DFT results

Formula & System & Theory & Remark & Result \\
\hline
vacancy-compensated Ga-doped Pca2₁ Hf$_{0.5}$Zr$_{0.5}$O$_2$, Ga on 6.25% of cation sites and vacancies on 1.56% of O sites & (111) film, +2% biaxial strain, Hf$_{15}$Zr$_{15}$Ga$_2$O$_{63}$ SQS cell, single domain, axis 1 = long axis, axis 3 ∥ P (fluorite reference) & GGA-PBEsol & not checked against measurements & second-order elastic constant C11 258 GPa; second-order elastic constant C22 339 GPa; second-order elastic constant C33 359 GPa; second-order elastic constant C23 110 GPa; second-order elastic constant C13 72 GPa; second-order elastic constant C12 86 GPa \\
wurtzite Al$_{0.67}$Sc$_{0.33}$N with carbon and oxygen impurities occupying 4.17% and 4.17% of the anion sublattice, respectively & zero external stress, random alloy modelled by one Al$_{32}$Sc$_{16}$C$_2$N$_{44}$O$_2$ SQS, no domain walls & LDA & not checked against measurements & second-order elastic constant C11 307 GPa; second-order elastic constant C12 163 GPa; second-order elastic constant C13 137 GPa; second-order elastic constant C33 191 GPa; second-order elastic constant C44 104 GPa \\